formula & system & theory & remark & reaction energy (negative = exothermic) [eV] & reaction energy into the product at the optimal site identified [eV] \\
\hline
bare Ru(0001) & reaction ZnEt* → Zn* + Et* (further dissociation; following ZnEt2 → ZnEt* + Et*; the grafted Zn is bonded to three Ru of the surface), 1.01 nm² cell & RPBE//r²SCAN+rVV10 & not checked against measurements & 0.57 & 0.32 \\